{"compound": "TaSiAs", "space_group": "P4/nmm", "method": "r²SCAN+rVV10", "net moment [μB/atom]": 0.00}
{"compound": "TlSe-type TlInS2", "space_group": "I4/mcm", "method": "r²SCAN+rVV10", "net moment [μB/atom]": 0.00}
{"compound": "Ba2Ir2Al", "space_group": "C2/c", "method": "GGA-PBE", "net moment [μB/atom]": 0.00}
{"compound": "RbGaMo2O8", "space_group": "P-3m1", "method": "r²SCAN", "net moment [μB/atom]": 0.00}
{"compound": "Au1 Ho2 Ni1 Sb2", "space_group": "P-4m2", "method": "GGA-PBEsol", "remark": "4f moments left out", "net moment [μB/atom]": 0.00}
{"compound": "Br1 Gd1 H1", "space_group": "R-3m", "method": "r²SCAN+rVV10", "net moment [μB/atom]": 0.00}
{"compound": "Al1 La1 N2", "space_group": "I-42d", "method": "r²SCAN+rVV10", "net moment [μB/atom]": 0.00}
{"compound": "Au1 Te2 Y1", "space_group": "P3m1", "method": "r²SCAN", "net moment [μB/atom]": 0.00}
{"compound": "Be1 Bi1 Hf1", "space_group": "P4/nmm", "method": "r²SCAN+rVV10", "remark": "the magnetic order is undecided", "net moment [μB/atom]": 0.11}
{"compound": "Au5 In1 K3", "space_group": "Imma", "method": "r²SCAN+rVV10", "net moment [μB/atom]": 0.00}
{"compound": "Au3 Pd2 Sm1", "space_group": "R3m", "method": "DFT-LDA", "remark": "4f moments left out", "net moment [μB/atom]": 0.00}
{"compound": "LaBi2SbO6", "space_group": "P21", "method": "r²SCAN", "net moment [μB/atom]": 0.00}